With r2SCAN+rVV10, we obtain for the reaction O-InEt2* + H2O → O-InEt(OH)* + C2H6 (co-reactant's ligand exchange; following O-H* + InEt3 → O-InEt2* + C2H6; the grafted In is bonded to two O of the surface) on a-InGaZnO4 surface with an areal OH density of 6.9 × 10¹⁴ cm⁻² (1.16 nm² cell) (remark: one patch of a glass that a learned potential made; other bonds change too) a length of the new In-O bond in the product of 2.15 Å.
Calculations on the reaction O-H* + In(NMe2)3 → O-In(NMe2)2* + HNMe2 (first ligand exchange) on hydroxylated α-Al2O3(0001), with 15.3 bridging OH per nm² (1.37 nm² cell) with r2SCAN+rVV10 yield a length of the new In-O bond in the product of 2.04 Å.